* Hf2Nb2Ge2C3 (space group R-3m, rhombohedral): r²SCAN calculated density 9.43 g cm⁻³, energy above the convex hull of competing phases 95 meV atom⁻¹, energy of cohesion 6.90 eV atom⁻¹, density of states at the Fermi level 0.36 per eV per atom
* RbSc4Zr3N8 (space group C2/m, monoclinic): r²SCAN calculated density 5.32 g cm⁻³, energy above the convex hull of competing phases 13 meV atom⁻¹, energy of cohesion 6.42 eV atom⁻¹, density of states at the Fermi level 0.11 per eV per atom
* EuW18S35 (space group P3m1, trigonal): r2SCAN+rVV10 calculated density 7.67 g cm⁻³, energy above the convex hull of competing phases 54 meV atom⁻¹, energy of cohesion 5.74 eV atom⁻¹
* Hf12TlPbGe4C6 (space group P-6, hexagonal): r²SCAN calculated density 12.19 g cm⁻³, energy above the convex hull of competing phases 72 meV atom⁻¹, energy of cohesion 6.74 eV atom⁻¹, density of states at the Fermi level 0.19 per eV per atom
* MnFe6Ga6 (space group Immm): r²SCAN calculated density 7.53 g cm⁻³, energy above the convex hull of competing phases -11 meV atom⁻¹, energy of cohesion 3.86 eV atom⁻¹, density of states at the Fermi level 0.33 per eV per atom
* AgInI2 (space group I4/mcm): r2SCAN+rVV10 calculated density 6.09 g cm⁻³, energy above the convex hull of competing phases 52 meV atom⁻¹, energy of cohesion 2.57 eV atom⁻¹
* hexagonal Ta2N (space group P-31m, trigonal): r²SCAN calculated density 15.67 g cm⁻³, energy above the convex hull of competing phases -108 meV atom⁻¹, energy of cohesion 7.94 eV atom⁻¹, density of states at the Fermi level 0.29 per eV per atom [experiment: Ta2N (P63/mmc): cohesive energy 7.98 eV per atom (atomization enthalpy at 298 K, thermochemical cycle); Ta2N (hexagonal, P63/mmc): density 15.6 g/cm³]
* Ti4Ta2O13 (space group P2/m, monoclinic): r²SCAN calculated density 5.24 g cm⁻³, energy of cohesion 6.99 eV atom⁻¹
* Hf2TiNb4C5 (space group P-1, triclinic): r²SCAN calculated density 8.77 g cm⁻³, energy above the convex hull of competing phases 55 meV atom⁻¹, energy of cohesion 7.54 eV atom⁻¹, density of states at the Fermi level 0.48 per eV per atom
* K5YZr3Se8 (space group P3m1, trigonal): r2SCAN+rVV10 calculated density 4.17 g cm⁻³, energy above the convex hull of competing phases 83 meV atom⁻¹, energy of cohesion 4.43 eV atom⁻¹, density of states at the Fermi level 0.46 per eV per atom
* Mg14SnSe16 (space group I4/mmm): r2SCAN+rVV10 calculated density 4.37 g cm⁻³, energy above the convex hull of competing phases 21 meV atom⁻¹, energy of cohesion 3.68 eV atom⁻¹
* ZnGa2TeS3 (space group P1): r²SCAN calculated density 4.32 g cm⁻³, energy above the convex hull of competing phases 31 meV atom⁻¹, energy of cohesion 3.35 eV atom⁻¹
* Pr2O2Te (space group I4/mmm, tetragonal): r²SCAN calculated density 6.68 g cm⁻³, energy above the convex hull of competing phases -182 meV atom⁻¹
* Cu2MoO4 (space group C2/c, monoclinic): r2SCAN+U calculated density 5.47 g cm⁻³, energy above the convex hull of competing phases 41 meV atom⁻¹
* Sr2La2As3 (space group R-3m, rhombohedral): r2SCAN+rVV10 calculated density 4.67 g cm⁻³, energy above the convex hull of competing phases 60 meV atom⁻¹, energy of cohesion 4.56 eV atom⁻¹, density of states at the Fermi level 0.12 per eV per atom
* PbGa3Te3I2 (space group P3m1, trigonal): r2SCAN+rVV10 calculated density 5.77 g cm⁻³, energy above the convex hull of competing phases 33 meV atom⁻¹, energy of cohesion 3.00 eV atom⁻¹